Q: What does WC give for a (100) slab of LuAgTe<sub>2</sub> [P-42<sub>1</sub>m, no. 113] (film thickness 10.3 Å)?
A: The EA is 4.53 eV.

Q: What does r2SCAN give for V<sub>In</sub><sup>0</sup> in Y<sub>2</sub>InSn<sub>2</sub> [P4/mbm, no. 127] (supercell size: 30 atoms)?
A: The mean outward relaxation of the nearest neighbours around the defect is -0.180 Å and the maximum change in position of a host atom is 0.307 Å.

Task: estimate the HSE12s result for TaIr [Pmma].
Answer: computed E<sub>gap</sub> 0.00 eV

Task: estimate the PBEsol result for Ta<sub>8</sub>Ni<sub>3</sub>Pt [P422, no. 89].
Answer: formation enthalpy -0.30 eV atom⁻¹